{"compound": "InSeO3F", "space_group": "P-1", "system": "(001) surface, 13.0 Å film", "method": "PBEsol", "average nearest-neighbor distance [Å]": 1.860, "separation of the film's two opposite outermost atomic planes [Å]": 12.10, "minimum nearest-neighbour distance [Å]": 1.697}
{"compound": "SiGeO4", "space_group": "I-4", "method": "HSE06", "remark": "doubtful: two programs disagree under PBEsol", "average nearest-neighbor distance [Å]": 1.636, "average distance between Ge and its 4 nearest neighbours [Å]": 1.728}
{"compound": "Au5Ag6Sn", "space_group": "Immm", "system": "(001) surface, 6.1 Å film", "method": "r²SCAN", "average nearest-neighbor distance [Å]": 2.856, "separation of the film's two opposite outermost atomic planes [Å]": 4.200, "minimum nearest-neighbour distance [Å]": 2.818}
{"compound": "As1 Sc1 Te1 (010)", "space_group": "Pnma", "system": "3.9-Å-thick slab", "method": "r²SCAN", "average nearest-neighbor distance [Å]": 2.630, "separation of the film's two opposite outermost atomic planes [Å]": 3.119, "minimum nearest-neighbour distance [Å]": 2.384}
{"compound": "discandium carbide (Sc2C)", "space_group": "R-3m", "system": "(11-20) slab, 13.2-Å-thick slab", "method": "r²SCAN", "average nearest-neighbor distance [Å]": 2.202, "separation of the film's two opposite outermost atomic planes [Å]": 11.47, "minimum nearest-neighbour distance [Å]": 2.125}
{"compound": "TaMo3", "space_group": "C2/m", "system": "(100) surface, 6.3 Å film", "method": "r²SCAN", "average nearest-neighbor distance [Å]": 2.529, "separation of the film's two opposite outermost atomic planes [Å]": 4.676, "minimum nearest-neighbour distance [Å]": 2.427}
{"compound": "Co1 Sn1 Tc1 Ti1 (110)", "space_group": "F-43m", "system": "4.3-Å-thick slab", "method": "r²SCAN", "remark": "doubtful", "average nearest-neighbor distance [Å]": 2.472, "separation of the film's two opposite outermost atomic planes [Å]": 2.896, "minimum nearest-neighbour distance [Å]": 2.379}
{"compound": "Hg2 Se1 Te1 (100)", "space_group": "P-4m2", "system": "20.2-Å-thick slab", "method": "r²SCAN", "average nearest-neighbor distance [Å]": 2.704, "separation of the film's two opposite outermost atomic planes [Å]": 18.67, "minimum nearest-neighbour distance [Å]": 2.596}
{"compound": "Au1 Cu2 Sn3 (10-10)", "space_group": "P-3m1", "system": "7.3-Å-thick slab", "method": "r²SCAN", "average nearest-neighbor distance [Å]": 2.593, "separation of the film's two opposite outermost atomic planes [Å]": 5.757, "minimum nearest-neighbour distance [Å]": 2.457}
{"compound": "Ag1 Au4 Pd4 (100)", "space_group": "I4/mmm", "system": "16.9-Å-thick slab", "method": "r²SCAN", "average nearest-neighbor distance [Å]": 2.782, "separation of the film's two opposite outermost atomic planes [Å]": 15.49, "minimum nearest-neighbour distance [Å]": 2.679}
{"compound": "In1 Ni1 Sc2 (110)", "space_group": "P4/mmm", "system": "4.5-Å-thick slab", "method": "r²SCAN", "average nearest-neighbor distance [Å]": 2.597, "separation of the film's two opposite outermost atomic planes [Å]": 2.339, "minimum nearest-neighbour distance [Å]": 2.432}
{"compound": "Be1 Mg1 Se2 (110)", "space_group": "I-42d", "system": "10.0-Å-thick slab", "method": "HSE06", "average nearest-neighbor distance [Å]": 2.279, "separation of the film's two opposite outermost atomic planes [Å]": 8.517, "minimum nearest-neighbour distance [Å]": 2.132}
{"compound": "F6 K1 Rh1 (11-20)", "space_group": "R-3m", "system": "3.8-Å-thick slab", "method": "r²SCAN", "average nearest-neighbor distance [Å]": 1.977, "separation of the film's two opposite outermost atomic planes [Å]": 2.630, "minimum nearest-neighbour distance [Å]": 1.864}
{"compound": "Mo1 Ni2 Si2 (100)", "space_group": "P4/mbm", "system": "13.4-Å-thick slab", "method": "r²SCAN", "average nearest-neighbor distance [Å]": 2.374, "separation of the film's two opposite outermost atomic planes [Å]": 12.17, "minimum nearest-neighbour distance [Å]": 2.256}
{"compound": "Al2 B1 Ga1 P4 (11-20)", "space_group": "P3m1", "system": "5.5-Å-thick slab", "method": "HSE06", "average nearest-neighbor distance [Å]": 2.176, "separation of the film's two opposite outermost atomic planes [Å]": 4.278, "minimum nearest-neighbour distance [Å]": 1.892}
{"compound": "I5 K1 Rb4 (110)", "space_group": "I4/mmm", "system": "14.5-Å-thick slab", "method": "HSE06", "average nearest-neighbor distance [Å]": 3.639, "separation of the film's two opposite outermost atomic planes [Å]": 11.21, "minimum nearest-neighbour distance [Å]": 3.519}